Simulation summary

AlN (P6_3mc, No. 186), ordered substitutional alloy with Cd occupying 1/8 of the Al sites, wurtzite phase, neutral Al7CdN8 cell with P3m1 symmetry, under uniaxial tensile stress in the [0001] direction by r2SCAN -> distance between the Al-N neighbours that the load stretches most (at 12.5% tensile strain) 2.300 Å, distance between the Al-N neighbours that the load stretches most (at 13.8% tensile strain) 2.486 Å